Calculated properties

| crystal | symmetry | system | method | remark | A<sub>iso</sub>(²⁹Si) [MHz] | ²⁹Si anisotropic hyperfine parameter b (with A∥ = a + 2b) [MHz] |
|---|---|---|---|---|---|---|
| diamond cubic Si | - | Zr at an interstitial site, charge +2, spin 1, about C3v symmetry, nucleus: Si with 4 Si at 2.32 to 2.46 Å and 1 Zr at 2.57 Å, 2.57 Å from the atom with the most spin | PBEsol on HSE06 geometries | the isotropic part lacks core polarization | 1.92 | 0.99 |
| alpha-quartz O<sub>2</sub>Si | P3<sub>2</sub>21, No. 154 | Si-site Al adjacent to O-site N, charge +1, spin 1/2, about C1 symmetry, nucleus: Si with 4 O at 1.58 to 1.73 Å, 2.84 Å from the atom with the most spin | hybrid DFT (HSE06) | the isotropic part lacks core polarization | 8.52 | -0.49 |
| β-N<sub>4</sub>Si<sub>3</sub> | - | Si-site Al adjacent to O at an interstitial site, charge +1, spin 1, about C1 symmetry, nucleus: Si with 4 N at 1.71 to 1.77 Å, 1.77 Å from the atom with the most spin | PBEsol on HSE06 geometries | the isotropic part lacks core polarization | 7.14 | -0.02 |
| zinc-blende GeSi | - | Si self-interstitial, an ordered alloy, charge +1, spin 1/2, about C1 symmetry, nucleus: Si with 5 Ge at 2.37 to 2.69 Å, 4.88 Å from the atom with the most spin | PBEsol on HSE06 geometries | this charge is never the stable one; sensitive to the k-mesh; rough, as it's sensitive to the k-mesh; the isotropic part lacks core polarization | -10.1 | -2.94 |
| 3C-SiC | F-43m | B on Si's site, 3C polytype, charge 0, spin 1/2, about C3v symmetry, nucleus: Si with 4 C at 1.86 to 1.90 Å, 1.86 Å from the atom with the most spin, mean of 3 alike | PBEsol on HSE06 geometries | the isotropic part lacks core polarization | 17.7 | 0.16 |
| Si2N2O | Cmc21 | vacancy of N, charge -2, spin 1/2, about C1 symmetry, nucleus: Si with 1 O at 1.69 Å, 2 N at 1.77 to 1.80 Å and 1 Si at 2.37 Å, 2.37 Å from the atom with the most spin | r2SCAN on HSE06 geometries | the isotropic part lacks core polarization | -69.3 | -14.0 |